Q: What does PBEsol on r²SCAN geometries give for vacancy-mediated magnesium diffusion in hexagonal molybdenum monocarbide (MoC) (P6̄m2, no. 187) (Mo-site substitutional–vacancy pair, vacancy also on the Mo site) (remark: not checked against measurements)?
A: The solute-vacancy binding energy (positive if they attract) is 0.56 eV.

Q: What does RPBE on r²SCAN geometries give for vacancy-mediated tin diffusion in hexagonal tungsten monocarbide (WC) (P6̄m2, no. 187) (C-site substitutional–vacancy pair, vacancy also on the C site) (remark: not checked against measurements)?
A: The solute-vacancy binding energy (positive if they attract) is 0.43 eV.

Q: What does RPBE on r²SCAN geometries give for vacancy-mediated manganese diffusion in cubic gold dialuminide (AuAl₂) (Fm3̄m, no. 225) (Al-site substitutional–vacancy pair, vacancy also on the Al site) (remark: not checked against measurements)?
A: The solute-vacancy binding energy (positive if they attract) is 0.02 eV.

Q: What does optB86b-vdW on r²SCAN geometries give for vacancy-mediated silver diffusion in cubic trimolybdenum silicide (Mo₃Si) (Pm3̄n, no. 223) (Mo-site substitutional–vacancy pair, vacancy also on the Mo site) (remark: not checked against measurements)?
A: The solute-vacancy binding energy (positive if they attract) is 1.47 eV.

Q: What does r2SCAN meta-GGA give for vacancy-mediated nickel diffusion in cubic AlOs (Pm3̄m, no. 221) (Os-site substitutional–vacancy pair, vacancy also on the Os site) (remark: not checked against measurements)?
A: The solute-vacancy binding energy (positive if they attract) is 0.16 eV.

Task: estimate the r2SCAN meta-GGA result for vacancy-mediated palladium diffusion in tetragonal moly disilicide (MoSi₂) (I4/mmm, no. 139) (Mo-site substitutional–vacancy pair, vacancy also on the Mo site) (remark: not checked against measurements; may not be converged with the cell's size).
Answer: solute-vacancy binding energy (positive if they attract) 0.27 eV

Task: estimate the RPBE on r²SCAN geometries result for vacancy-mediated silicon diffusion in cubic gold (Au) (Fm3̄m, no. 225) (Au-site substitutional–vacancy pair, vacancy also on the Au site) (remark: not checked against measurements; the host rearranges differently round the pair and the lone vacancy).
Answer: solute-vacancy binding energy (positive if they attract) 0.17 eV

Task: estimate the r2SCAN meta-GGA result for vacancy-mediated titanium diffusion in hexagonal niobium disilicide (NbSi₂) (P6₂22, no. 180) (Nb-site substitutional–vacancy pair, vacancy also on the Nb site) (remark: not checked against measurements).
Answer: solute-vacancy binding energy (positive if they attract) 0.04 eV

Task: estimate the RPBE on r²SCAN geometries result for vacancy-mediated iridium diffusion in hexagonal AlTi₂C (P6₃/mmc, no. 194) (Al-site substitutional–vacancy pair, vacancy also on the Al site) (remark: not checked against measurements).
Answer: solute-vacancy binding energy (positive if they attract) 0.33 eV

Task: estimate the optB86b-vdW on r²SCAN geometries result for vacancy-mediated lanthanum diffusion in trigonal tantalum heminitride (Ta₂N) (P3̄1m, no. 162) (Ta-site substitutional–vacancy pair, vacancy also on the Ta site) (remark: not checked against measurements).
Answer: solute-vacancy binding energy (positive if they attract) 1.01 eV

Q: What does PBEsol on r²SCAN geometries give for vacancy-mediated calcium diffusion in cubic scandium trialuminide (Al₃Sc) (Pm3̄m, no. 221) (Al-site substitutional–vacancy pair, vacancy also on the Al site) (remark: not checked against measurements)?
A: The solute-vacancy binding energy (positive if they attract) is 0.50 eV.

Task: estimate the r2SCAN meta-GGA result for vacancy-mediated beryllium diffusion in tetragonal AlTiN₂ (I4₁/amd, no. 141) (ordered-alloy cell, substitutional defect at N as a complex with a N monovacancy) (remark: not checked against measurements).
Answer: solute-vacancy binding energy (positive if they attract) 0.60 eV

Task: estimate the PBEsol on r²SCAN geometries result for vacancy-mediated aluminum diffusion in cubic hafnium(IV) carbide (HfC) (Fm3̄m, no. 225) (C-site substitutional–vacancy pair, vacancy also on the C site) (remark: not checked against measurements).
Answer: solute-vacancy binding energy (positive if they attract) 0.10 eV

Task: estimate the PBEsol on r²SCAN geometries result for vacancy-mediated platinum diffusion in cubic rhodium aluminide (RhAl) (Pm3̄m, no. 221) (Rh-site substitutional–vacancy pair, vacancy also on the Rh site) (remark: not checked against measurements).
Answer: solute-vacancy binding energy (positive if they attract) 0.29 eV

Task: estimate the PBEsol on r²SCAN geometries result for vacancy-mediated titanium diffusion in hexagonal tantalum(III) nitride (TaN) (P6̄2m, no. 189) (Ta-site substitutional–vacancy pair, vacancy also on the Ta site) (remark: not checked against measurements; may not be converged with the cell's size).
Answer: solute-vacancy binding energy (positive if they attract) -0.19 eV

Task: estimate the PBEsol on r²SCAN geometries result for vacancy-mediated osmium diffusion in hexagonal molybdenum monophosphide (MoP) (P6̄m2, no. 187) (P-site substitutional–vacancy pair, vacancy also on the P site) (remark: not checked against measurements; the host rearranges differently round the pair and the lone vacancy).
Answer: solute-vacancy binding energy (positive if they attract) 1.04 eV

Q: What does r2SCAN meta-GGA give for vacancy-mediated manganese diffusion in hexagonal AlTa₂C (P6₃/mmc, no. 194) (Al-site substitutional–vacancy pair, vacancy also on the Al site) (remark: not checked against measurements)?
A: The solute-vacancy binding energy (positive if they attract) is -0.10 eV.

Task: estimate the PBEsol on r²SCAN geometries result for vacancy-mediated scandium diffusion in hexagonal niobium(III) nitride (NbN) (P6̄m2, no. 187) (Nb-site substitutional–vacancy pair, vacancy also on the Nb site) (remark: not checked against measurements).
Answer: solute-vacancy binding energy (positive if they attract) 0.47 eV

Task: estimate the r2SCAN meta-GGA result for vacancy-mediated calcium diffusion in cubic titanium(IV) carbide (TiC) (Fm3̄m, no. 225) (Ti-site substitutional–vacancy pair, vacancy also on the Ti site) (remark: not checked against measurements).
Answer: solute-vacancy binding energy (positive if they attract) 1.72 eV

Q: What does optB86b-vdW on r²SCAN geometries give for vacancy-mediated gold diffusion in cubic zirconium(IV) carbide (ZrC) (Fm3̄m, no. 225) (Zr-site substitutional–vacancy pair, vacancy also on the Zr site) (remark: not checked against measurements)?
A: The solute-vacancy binding energy (positive if they attract) is 3.44 eV.

Q: What does PBEsol on r²SCAN geometries give for Ge migration by the vacancy mechanism in IrAl (Pm-3m) (on Ir's site, paired with a vacancy of Ir) (remark: not checked against measurements)?
A: The solute-vacancy binding energy (positive if they attract) is 0.04 eV.

Q: What does r2SCAN meta-GGA give for vacancy-mediated cadmium diffusion in cubic ruthenium monosilicide (RuSi) (Pm3̄m, no. 221) (Ru-site substitutional–vacancy pair, vacancy also on the Ru site) (remark: not checked against measurements; may not be converged with the cell's size)?
A: The solute-vacancy binding energy (positive if they attract) is 0.37 eV.

Task: estimate the r2SCAN meta-GGA result for vacancy-mediated antimony diffusion in cubic AlSc (Pm3̄m, no. 221) (Al-site substitutional–vacancy pair, vacancy also on the Al site) (remark: not checked against measurements).
Answer: solute-vacancy binding energy (positive if they attract) 0.44 eV

Q: What does PBEsol on r²SCAN geometries give for Sc migration by the vacancy mechanism in Ti2CN (I41/amd) (an ordered alloy, on Ti's site, paired with a vacancy of Ti) (remark: not checked against measurements)?
A: The solute-vacancy binding energy (positive if they attract) is 0.00 eV.

Q: What does r2SCAN meta-GGA give for vacancy-mediated indium diffusion in cubic trinickel silicide (Ni₃Si) (Pm3̄m, no. 221) (from substitutional In on the Ni sublattice plus an Ni vacancy, the most stable pair having In on an Si site) (remark: not checked against measurements; the host rearranges differently round the pair and the lone vacancy)?
A: The solute-vacancy binding energy (positive if they attract) is 0.64 eV.

Task: estimate the RPBE on r²SCAN geometries result for Ag migration by the vacancy mechanism in IrO2 (P42/mnm) (on Ir's site, paired with a vacancy of Ir) (remark: not checked against measurements; a structure wasn't relaxed in its final electronic state).
Answer: solute-vacancy binding energy (positive if they attract) 0.08 eV

Q: What does r2SCAN meta-GGA give for vacancy-mediated indium diffusion in cubic zirconium(III) nitride (ZrN) (Fm3̄m, no. 225) (N-site substitutional–vacancy pair, vacancy also on the N site) (remark: not checked against measurements)?
A: The solute-vacancy binding energy (positive if they attract) is 0.22 eV.

Task: estimate the r2SCAN meta-GGA result for vacancy-mediated potassium diffusion in hexagonal rhenium (Re) (P6₃/mmc, no. 194) (Re-site substitutional–vacancy pair, vacancy also on the Re site) (remark: not checked against measurements; may not be converged with the cell's size).
Answer: solute-vacancy binding energy (positive if they attract) 2.09 eV

Task: estimate the PBEsol on r²SCAN geometries result for Ta migration by the vacancy mechanism in V2N (P-31m) (on V's site, paired with a vacancy of V) (remark: not checked against measurements).
Answer: solute-vacancy binding energy (positive if they attract) 0.21 eV

Q: What does PBEsol on r²SCAN geometries give for vacancy-mediated yttrium diffusion in hexagonal pentatitanium trisilicide (Ti₅Si₃) (P6₃/mcm, no. 193) (Ti-site substitutional–vacancy pair, vacancy also on the Ti site) (remark: not checked against measurements)?
A: The solute-vacancy binding energy (positive if they attract) is 0.05 eV.